With r2SCAN+rVV10, we obtain for LaSbTe3 (space group P21) a volume of 33 Å³/atom.

Calculations on Cs8Pb7ZnO12 (space group R3) (light: 450, lifetime: 1, gap: HSE06, bands: semilocal) with a photovoltaic cell's simulation (drift-diffusion, with HSE06's gap and AMSET on r2SCAN's bands) yield a cell efficiency under the laser at 450 nm of 54.4 %, an open-circuit voltage under the laser at 450 nm of 1.77 V, a short-circuit current per watt under the laser at 450 nm of 349 mA/W and a fill factor under the laser at 450 nm of 88 %.